DFT results

the (010) monoclinic Ga₂Si₂O₇ surface (space group P2₁/c) (14.1 Å thick) was studied in r²SCAN, where its CBM depth below vacuum equals 4.59 eV. the (110) cubic Fr₂Se surface (space group Fm3̄m) (8.9 Å thick) was studied in GGA-PBEsol, where its CBM depth below vacuum equals 2.01 eV. Within PBEsol+D3(BJ), the (010) monoclinic ordered In₀.₂₅Al₀.₇₅P surface (space group Cm) (9.8 Å thick) is found to have a CBM depth below vacuum of 3.94 eV. Within r²SCAN, the (112̄0) trigonal CsMgTlCl₆ surface (space group P312) (6.6 Å thick) is found to have a CBM depth below vacuum of 5.18 eV. Within r²SCAN, the (110) monoclinic AlNbO₄ surface (space group C2/m) (7.2 Å thick) is found to have a CBM depth below vacuum of 3.27 eV. Within optB88-vdW, the (010) surface of KTlCdSnTe4 (space group I222) (12.6 Å film) is found to have a CBM depth below vacuum of 4.26 eV. the (100) tetragonal LiCdPSe₄ surface (space group I4̄) (12.4 Å thick) was studied in HSE, where its CBM depth below vacuum equals 3.57 eV. The (11-20) surface of In2Al2AsSb3 (space group P3m1) (4.4 Å film) was studied in r²SCAN, where its CBM depth below vacuum equals 3.67 eV. Within HSE, the (010) monoclinic LiMgCl₂Br surface (space group P2₁/m) (7.5 Å thick) is found to have a CBM depth below vacuum of 2.21 eV. the (010) monoclinic SrLaCuSe₃ surface (space group P2₁/m) (10.3 Å thick) was studied in HISS+SOC, where its CBM depth below vacuum equals 3.52 eV. The (001) surface of Tl2CO3 (space group C2/m) (19.2 Å film) was studied in r²SCAN, where its CBM depth below vacuum equals 2.63 eV. Within HISS+SOC, the (100) tetragonal BaCuSeF surface (space group P4/nmm) (6.2 Å thick) is found to have a CBM depth below vacuum of 1.80 eV. The (010) surface of SiGe (space group Cm) (5.9 Å film, hydrogen-capped) was studied in GGA-PBEsol, where its CBM depth below vacuum equals 3.36 eV. The (11-20) surface of LaLuO3 (space group P3m1) (5.6 Å film) was studied in AM05, where its CBM depth below vacuum equals 0.69 eV. Within GGA-PBEsol, the (010) orthorhombic CsK₂Cl₃ surface (space group Immm) (6.6 Å thick) is found to have a CBM depth below vacuum of 1.14 eV. Within r²SCAN, a 2D form of rhombohedral BiAsSe₃ (space group R3m) (1L) is found to have a CBM depth below vacuum of 4.90 eV. Within HSE, the (010) surface of MgCu2SiSe3Te (space group Cm) (8.2 Å film) is found to have a CBM depth below vacuum of 3.59 eV. The (100) surface of HgGeSe (space group P21/m) (3.9 Å film) was studied in r²SCAN (remark: doubtful: this method may have relaxed the cell to another structure than the given one), where its CBM depth below vacuum equals 3.79 eV. the (112̄0) rhombohedral KClF₂ surface (space group R3̄m) (13.0 Å thick) was studied in r²SCAN+D3(BJ)-ATM, where its CBM depth below vacuum equals 3.12 eV. Within r²SCAN, the (100) orthorhombic Bi₃SbS₆ surface (space group Cmc2₁) (10.9 Å thick) (remark: doubtful: the cells may differ in a second way, such as a distortion that only some of them made, so their differences needn't come from the stated change) is found to have a CBM depth below vacuum of 3.44 eV. Within DFT-LDA, the (112̄0) rhombohedral Cs₃GaF₆ surface (space group R3̄) (6.7 Å thick) is found to have a CBM depth below vacuum of 1.68 eV. Within LDA+SOC, a sheet of RhTeBr (space group P3m1) (3 layers) (remark: doubtful) is found to have a CBM depth below vacuum of 4.22 eV. Within PBEsol+D3, a 2D form of monoclinic AsSeCl (space group C2/m) (N = 3 layers) is found to have a CBM depth below vacuum of 4.62 eV. Bromine replacing iodine (BrI) (next to 1 Bi, 4 I, 4 O and 4 Y) in a sheet of YBiO₂I₂ (site fraction 1/8) was studied in r²SCAN+D3(BJ) (remark: doubtful), where its CBM depth below vacuum equals 4.12 eV. the (010) α-OsP₄ surface (18.7 Å thick) was studied in r²SCAN+SOC, where its CBM depth below vacuum equals 4.94 eV. Within r²SCAN, the (010) monoclinic FrRbCu₂Te₂ surface (space group Cm) (6.5 Å thick) is found to have a CBM depth below vacuum of 2.07 eV. A neutral Ca vacancy in a sheet of CaPS3 (40-atom cell) was studied in r²SCAN+D3(BJ)-ATM (remark: doubtful), where its CBM depth below vacuum equals 6.93 eV. The (010) surface of KCNSe (space group Pbcm) (16.7 Å film) was studied in GGA-PBEsol, where its CBM depth below vacuum equals 1.96 eV. the (110) tetragonal YTaO₄ surface (space group I4₁md) (4.9 Å thick) was studied in MS2, where its CBM depth below vacuum equals 3.07 eV. The (100) surface of Ag2SnS2Se (space group Cmc21) (6.1 Å film) was studied in DFT-LDA, where its CBM depth below vacuum equals 4.37 eV. The (010) surface of CdHg4SeTe4 (space group Imm2) (9.1 Å film) was studied in DFT-LDA, where its CBM depth below vacuum equals 4.49 eV. the (100) tetragonal ordered Cd₀.₂₅Hg₀.₅Zn₀.₂₅S surface (space group I4̄2m) (5.7 Å thick) was studied in GGA-PBEsol, where its CBM depth below vacuum equals 4.85 eV.